First-principles data

Q: What does HSE06 on r2SCAN geometries give for a Ga atom (bonded to 4 O at 1.83 to 1.93 Å) in amorphous mixed oxide of indium, gallium and zinc in the atomic proportions 2:2:1 (pristine, quenched model 2) (remark: such values missed their lab check; a learned potential made the glass)?
A: The NQCC C_Q for Ga-71 is 17.8 MHz.

Task: estimate the scalar-relativistic r2SCAN result for an isolated Cr⁰–Y⁰ atom pair (unrestricted formalism, lowest electronic state obtained).
Answer: mean-square total spin ⟨S²⟩ at a distance of 1.2 Å 0.75, mean-square total spin ⟨S²⟩ at a distance of 1.3 Å 0.75, mean-square total spin ⟨S²⟩ at a distance of 1.4 Å 0.76, mean-square total spin ⟨S²⟩ at a distance of 1.5 Å 0.76, mean-square total spin ⟨S²⟩ at a distance of 1.6 Å 3.79 and mean-square total spin ⟨S²⟩ at a distance of 1.8 Å 3.92

Q: What does r2SCAN give for a N_O center in monoclinic hafnium dioxide (P2_1/c) (charge +4, at a 3-fold site of O, C1 symmetry, local vibrational mode: the 2nd highest of 2, an asymmetric O-N-O stretch)?
A: The fraction of the mode's kinetic energy localized on the defect's N atom is 0.60, the modal KE fraction (O neighbour, 1.37 Å from defect N) is 0.21 and the modal KE fraction (O neighbour, 1.36 Å from defect N) is 0.13.

Task: estimate the r2SCAN result for a Cd_Zn center in zincite (zinc(II) oxide).
Answer: Bader charge on Cd for defect charge state q = 0 1.21 e

Task: estimate the LAK on r2SCAN geometries result for selenium-doped InP (F-43m) with a dopant concentration of 6.1×10²⁰ atoms/cm³ (3.12% of the phosphorus replaced) (periodic dopant array, charge state q = 0, cell fixed to the undoped r2SCAN+rVV10 lattice, no SOC) (remark: not checked against measurements).
Answer: ε_F − ε_c for rigid undoped-host bands at matched electron concentration 0.819 eV and rigid-band DOS at E_F of the host at the same n-type carrier concentration 5.2e+21 per eV per cm³

Q: What does harmonic transition-state theory on RPBE//rev-vdW-DF2 give for the reaction SiF2* → SiF* + F* on Si-terminated C49-TiSi2(021) (axes a < c < b)?
A: The 200 °C forward rate constant, log10(k/s⁻¹) is 4.0, the 300 °C forward rate constant, log10(k/s⁻¹) is 5.5, the 400 °C forward rate constant, log10(k/s⁻¹) is 6.6, the lg(k_rev/s⁻¹) at 300 °C, site-normalised, unit coverages is 5.6 and the log10 of the probability of reaction per surface impingement from the gas at 300 °C is 0.0.

Q: What does PBEsol + Landauer transport give for Ir-site Al at a CsCl-type IrAl asymmetrical GB (Σ75, (3 -4 0)/(2 -11 10), 52.2°) (areal antisite concentration of 5.95 nm⁻², lowest-energy geometry obtained) (remark: the same calculation in r2SCAN missed its lab check on pure metals' clean boundaries; includes any change in the boundary's own structure; a lower structure may exist; may not be converged)?
A: The impurity-induced excess boundary resistance (resistance × area) is 4.73 fΩ m².

Task: estimate the LAK on r2SCAN geometries result for an In atom (bonded to 6 O at 2.12 to 2.28 Å) in amorphous indium zinc oxide with an atomic In:Zn ratio of 1:1 (pristine, quenched model 4) (remark: such values missed their lab check, which had only other elements; a learned potential made the glass).
Answer: ¹¹⁵In quadrupolar coupling constant C_Q 147 MHz

Q: What does r2SCAN+rVV10 give for the reaction SiMe3(NMe2) → SiMe3* + NMe2* (dissociative adsorption) on pristine Al(111) surface (1.10 nm² supercell) (remark: not checked against measurements)?
A: The energy of adsorption before reaction, with negative values for bound states is -0.63 eV and the energy change on going from the separated reactants to the product is -0.03 eV.

Task: estimate the PBE0-D3(BJ) on r2SCAN+rVV10 geometries result for one NH3 molecule in a-SiCN:H with 39 at.% H (modeled as Si36N22C28H54) (at the limiting aperture of a single model cell, centered 1.88 Å from the closest atom of the undeformed glass, with a nearest contact of 1.65 Å from diffusant H to network H) (remark: not checked against measurements; the glass is a bond-switching model; a lower path may be missing).
Answer: percolation barrier for permeation through the glass, measured from the free gas 0.07 eV and migration barrier from the lowest-energy site to the highest saddle point on the most favorable path through the glass 1.50 eV

Task: estimate the HSE06 ΔSCF on r2SCAN+rVV10 geometries result for an O atom (in a molecule with no bond to the surface; bonded to H and C; accepting an H bond from O, donating an H bond to O) of intact adsorbed MeOH on trimethylsilylated α-cristobalite SiO2(101) (2.4 OSiMe3/nm², 2.4 OH/nm²) (adsorbate coverage of 0.61 per nm²) (remark: not checked against measurements; one of several forms of this termination).
Answer: O 1s core-level shift (CLS) with respect to O bonded to H and C in gas-phase MeOH -1.30 eV

Q: What does harmonic transition-state theory on r2SCAN+rVV10//rev-vdW-DF2 give for the reaction NiF* → Ni* + F* on Ni-terminated δ-Ni2Si(100) (axes b < a < c) (remark: the same calculation in rev-vdW-DF2 missed its lab check on barriers; the saddle is mainly another motion than the bond's breaking)?
A: The 200 °C forward rate constant, log10(k/s⁻¹) is 9.6, the 300 °C forward rate constant, log10(k/s⁻¹) is 10.2, the 400 °C forward rate constant, log10(k/s⁻¹) is 10.6 and the lg(k_rev/s⁻¹) at 300 °C, site-normalised, unit coverages is 6.2.

Task: estimate the r2SCAN result for an O atom (bonded to 2 In and 1 Ga at 1.95 to 2.14 Å) in amorphous indium gallium oxide with an atomic In:Ga ratio of 1:1 (pristine, quenched model 1) (remark: such values missed their lab check; a learned potential made the glass).
Answer: ¹⁷O quadrupolar coupling constant C_Q 4.05 MHz and η_Q 0.35

Q: What does PBEsol give for the Σ11 (113)[1-10] symmetric tilt grain boundary in bcc Fe (remark: not checked against measurements)?
A: The work of separation (W_sep) is 4.64 J/m^2.

Q: What does HSE06 on r2SCAN+rVV10 geometries give for wurtzite Al0.83Sc0.17N doped with 4.17% Lu on the cation sites (stress-free, single Al38Sc8Lu2N48 special quasirandom structure, lowest-barrier path found without constraints for polarization reversal in 48 formula units)?
A: The computed electronic band gap (at the transition state) is 4.4 eV.

Q: What does r2SCAN give for tetragonal SrSnP (strontium tin phosphide) (P4/nmm) (relaxed using the r2SCAN functional) (remark: without dispersion, so weakly bound layers or chains may lie too far apart)?
A: The average Fermi velocity is 9.15 ×10⁵ m/s.

Q: What does LAK give for O interstitial in a stack of amorphous HfO2 between two TaN(001) electrodes (in the electrode, 3.3 Å from interface 1, 8.0×10¹³ cm⁻²) (remark: one site in one model; includes a wider rearrangement of the stack; not checked against measurements)?
A: The formation energy with E_F at the electrode Fermi level, relative to O2 molecules is -1.11 eV.

Q: What does rev-vdW-DF2 on r2SCAN+rVV10 geometries give for the reaction Si-O + H2 → Si-H + H-O of one molecule with one Si-O bond in organosilicate glass (SiCOH) with CH2 as a quarter of its bridges (modelled as Si32C16O48H32) (mean over 3 typical bonds) (remark: barely checked against measurements; the glass is a bond-switching model; probably about 0.2 eV too low, to judge by coupled cluster on molecules)?
A: The TS energy (relative to the isolated molecule and bare glass) is 2.70 eV and the reaction barrier measured from the molecule's most stable state beside the bond is 2.78 eV.

Task: estimate the LDA on r2SCAN+rVV10 geometries result for w-AlP with a 180° domain wall on (11-20) (armchair IDB, ε_11 = ε_22 = +3% (3 = polar axis)) (remark: not checked against measurements).
Answer: areal energy density of the domain wall 192.5 mJ/m² and E_a for one-step motion of the whole domain wall, per unit area 201.1 mJ/m²

Task: estimate the r2SCAN-D4//ωB97X-D3(BJ) result for e + WO2H2 → O + W(O)H2+ + 2e (dissociative ionization, gas phase) (remark: not checked against measurements).
Answer: 0 K thermochemical threshold energy 16.03 eV

Q: What does DD-RSH-CAM give for a Cr_Nb center in ζ-niobia (remark: this method missed its lab check)?
A: The upper limit of the stable charge-state range is 1 e.

Q: What does r2SCAN give for an O atom (bonded to 2 In and 2 Zn; 2.95 Å from the defect) at an O vacancy holding one H (charge -1; as H on metal; the missing O was bonded to 3 In; nearest metals In at 2.0 Å, In at 2.2 Å, In at 2.3 Å, Ga at 3.2 Å and Zn at 3.6 Å) in amorphous InGaZnO4 of low density (4.75 g/cm³) (remark: not checked against measurements; a learned potential made the glass; it may ionize in a larger cell; metals trap two of the electrons, and in HSE06 such forms are almost never as stable as charge +1; without the cell's charged background, about 0.2 eV higher per unit of positive charge; with the core hole its sign may differ)?
A: The initial-state ΔBE(O 1s) vs. the O mean in the defect-free film is -0.12 eV and the O 1s binding energy shift without final-state effects, relative to the same atom in the absence of the defect is -0.01 eV.

Q: What does r2SCAN+rVV10//rev-vdW-DF2 give for Magnéli phase V5O9 (P-1) (remark: not checked against measurements; open d shells are described poorly without a U)?
A: The ΔH_f(298 K) from V(s) and O2(g, 1 bar), harmonic approximation is -2.721 eV per atom.

Q: What does RPBE give for hexagonal Ru2B3 (ruthenium boride) (P6_3/mmc)?
A: The cell parameter a is 2.9325 Å and the lattice parameter c is 12.8669 Å.
Measurements on Ru2B3 (P63/mmc) find a = 2.905, c = 12.812 Å (hexagonal).